1. D024 TiPt3 (P63/mmc), Au substituting for Pt (site 1 of 2), 2.78% Au: r²SCAN+SOC density of states N(E) averaged over approximately EF ± 0.4 eV 0.523 states/eV per atom
2. monoclinic Sn2Si6C5Ge3 (Pm), neutral Ge-on-Sn antisite (Ge(Sn)) (next to 3 C and 1 Ge), 32-atom supercell: optB88-vdW density of states N(E) averaged over approximately EF ± 0.4 eV 0.162 states/eV per atom
3. rhombohedral Bi3S4 (R-3m), Se dopant on a S site (Se(S)) (3-fold site), 1 out of 16: LDA density of states N(E) averaged over approximately EF ± 0.4 eV 0.357 states/eV per atom
4. tetragonal SnPd5Ge (P4/mmm): PBEsol density of states N(E) averaged over approximately EF ± 0.4 eV 0.210 states/eV per atom
5. ZrTi2VN4 (F222), neutral Ti-on-V antisite, 32-atom cell: r²SCAN density of states N(E) averaged over approximately EF ± 0.4 eV 0.389 states/eV per atom, spin polarization ratio near the Fermi energy 6.33 %, net magnetic moment of the simulation cell (spin only) 1.621 μ_B, max. atomic spin moment ms 1.811 μ_B
6. monoclinic InSc4Se6 (P21/m), Zn dopant on an In site (Zn(In)), 1 out of 4: BEEF-vdW density of states N(E) averaged over approximately EF ± 0.4 eV 0.368 states/eV per atom
7. orthorhombic In7As5Sb2 (Immm): PBEsol density of states N(E) averaged over approximately EF ± 0.4 eV 0.517 states/eV per atom
8. cubic InPdZr6 (Pm-3), Pb dopant on an In site (Pb(In)), 1 out of 4: HSE06 density of states N(E) averaged over approximately EF ± 0.4 eV 0.780 states/eV per atom
9. monoclinic In2Zn3Ba2 (C2/m), Ga dopant on a Zn site (Ga(Zn)) (4-fold site), 1 out of 12: r²SCAN density of states N(E) averaged over approximately EF ± 0.4 eV 0.649 states/eV per atom
10. orthorhombic SnIn7Rh2Ca2 (Pmm2), dopant pair: middle: optB88-vdW density of states N(E) averaged over approximately EF ± 0.4 eV 0.300 states/eV per atom
11. TaPt (Pmma): HSEsol density of states N(E) averaged over approximately EF ± 0.4 eV 0.588 states/eV per atom
12. Ni5CuGe2 (Pbam): HSE06 density of states N(E) averaged over approximately EF ± 0.4 eV 0.317 states/eV per atom
13. Ti8CN4 (P-4m2), Mn substituting for Ti (site 1 of 4), 1 in 16: HISS (remark: doubtful: the cell isn't fully relaxed) density of states N(E) averaged over approximately EF ± 0.4 eV 0.266 states/eV per atom, spin polarization ratio near the Fermi energy -5.77 %, net magnetic moment of the simulation cell (spin only) 3.485 μ_B, max. atomic spin moment ms 4.032 μ_B
14. monoclinic Cu5Pt3Ni3W (Cm): PBEsol (remark: doubtful: the average over energy may be far from the value at the Fermi level itself, and can even change the other way) density of states N(E) averaged over approximately EF ± 0.4 eV 0.587 states/eV per atom
15. tetragonal Cu2LaMg6 (P4/mmm), Mn dopant on a Cu site (Mn(Cu)), 12.5% Mn doping: r²SCAN (remark: doubtful: the k-mesh, or the interpolation on it, may be too coarse) density of states N(E) averaged over approximately EF ± 0.4 eV 0.514 states/eV per atom, spin polarization ratio near the Fermi energy -1.87 %
16. rhombohedral MoTi3C3N (R3m), O dopant on a C site (O(C)) (site 1 of 3), 1 out of 12: HSE06 density of states N(E) averaged over approximately EF ± 0.4 eV 0.240 states/eV per atom
17. tetragonal AlPd12Mg3 (P4/mmm), neutral Pd vacancy defect (Vac(Pd)) (site 4 of 5), 32-atom supercell: PBEsol density of states N(E) averaged over approximately EF ± 0.4 eV 0.788 states/eV per atom
18. monoclinic TaZr5N6 (Pm): HSEsol density of states N(E) averaged over approximately EF ± 0.4 eV 0.248 states/eV per atom
19. orthorhombic Au2Ca2Ba (Cmc21), La dopant on a Ba site (La(Ba)), 1 out of 6: BLYP density of states N(E) averaged over approximately EF ± 0.4 eV 0.721 states/eV per atom
20. cubic HgAg3 (Pm-3m), Al dopant on a Hg site (Al(Hg)), 1 out of 8: PBEsol density of states N(E) averaged over approximately EF ± 0.4 eV 0.268 states/eV per atom
21. hexagonal CrBa3N3 (P63/m), C dopant on a N site (C(N)), 1 out of 12: PBEsol density of states N(E) averaged over approximately EF ± 0.4 eV 0.187 states/eV per atom, spin polarization ratio near the Fermi energy -7.46 %, net magnetic moment of the simulation cell (spin only) 1.035 μ_B, max. atomic spin moment ms 0.037 μ_B
22. triclinic Mo3Ta2S5Se5 (P1): r²SCAN+rVV10 density of states N(E) averaged over approximately EF ± 0.4 eV 0.365 states/eV per atom
23. rhombohedral ZrHf5S3 (R3): PBEsol density of states N(E) averaged over approximately EF ± 0.4 eV 0.369 states/eV per atom, modulus of rigidity (Hill average) 59.26 GPa, VRH-averaged elastic modulus E 156.1 GPa, ω_max(Γ) of the simulation cell 368.5 cm^-1, alloy formation enthalpy from the P-3m1 parent compounds Zr2S and Hf2S 0.407 meV atom⁻¹, Hill-averaged Poisson ratio 0.317
24. tetragonal CuSr2O2ClBr (I4mm), K dopant on a Sr site (K(Sr)) (site 1 of 2), 1 out of 10: r²SCAN density of states N(E) averaged over approximately EF ± 0.4 eV 0.154 states/eV per atom
25. monoclinic Sn2GeSi (Cm): HSE06 (remark: doubtful: the average over energy may be far from the value at the Fermi level itself, and can even change the other way) density of states N(E) averaged over approximately EF ± 0.4 eV 0.018 states/eV per atom
26. Ga2S2Te, 2D form: SOGGA density of states N(E) averaged over approximately EF ± 0.4 eV 0.268 states/eV per atom
27. rhombohedral InAg2AuLa4 (R-3m), Sn dopant on an In site (Sn(In)), 1 out of 4: r²SCAN density of states N(E) averaged over approximately EF ± 0.4 eV 0.866 states/eV per atom
28. monoclinic ZrTe3 (P21/m): r²SCAN+D3(BJ)+SOC density of states N(E) averaged over approximately EF ± 0.4 eV 0.275 states/eV per atom
29. monoclinic SnSi6C4Ge3 (Cm), neutral Si vacancy defect (Vac(Si)) (site 3 of 6), 42-atom supercell: PBEsol density of states N(E) averaged over approximately EF ± 0.4 eV 0.174 states/eV per atom
30. monoclinic SiGe5C4 (Cm): PBEsol density of states N(E) averaged over approximately EF ± 0.4 eV 0.093 states/eV per atom, alloy formation enthalpy from the Imm2 parent compounds Ge3C2 and Si3C2 -21.97 meV atom⁻¹
31. η-Fe5Si3, Pt dopant on a Fe site (Pt(Fe)) (15-fold site), 1 out of 20: HSE06 density of states N(E) averaged over approximately EF ± 0.4 eV 0.241 states/eV per atom, spin polarization ratio near the Fermi energy -22.33 %, net magnetic moment of the simulation cell (spin only) 42.18 μ_B, max. atomic spin moment ms 2.791 μ_B
32. cubic InPtV6 (Pm-3), Au dopant on a Pt site (Au(Pt)), 1 out of 4: LDA density of states N(E) averaged over approximately EF ± 0.4 eV 1.306 states/eV per atom